Within r²SCAN, Ga in place of Si at the interface of SiO2 on Si(001), model with a dimer (1.69×10¹⁴ per cm²) (remark: a nearly equal site gives another shift; includes band bending; an idealized interface; this method failed its lab check) is found to have an upward shift of the SiO2 band edges relative to silicon caused by the dopant of 0.43 eV.
substitutional Al at the SiO2/Si(001) interface, Si site, rough interface model (0.42 × 10¹⁴ atoms per square centimeter) was studied in r²SCAN (remark: a nearly equal site gives another shift; includes band bending; an idealized interface; this method failed its lab check), where its upward shift of the SiO2 band edges relative to silicon caused by the dopant equals 0.24 eV.
In_Si at the abrupt SiO2/Si(110) interface (1.59 × 10¹⁴ atoms per square centimeter) was studied in HSE06 (remark: includes band bending; an idealized interface; this method failed its lab check), where its upward shift of the SiO2 band edges relative to silicon caused by the dopant equals 0.15 eV.
sodium in an interstitial site at the interface between SiO2 and Si(001), rough-interface model (0.42 × 10¹⁴ atoms per square centimeter) was studied in r²SCAN (remark: includes band bending; an idealized interface; this method failed its lab check), where its upward shift of the SiO2 band edges relative to silicon caused by the dopant equals -0.65 eV.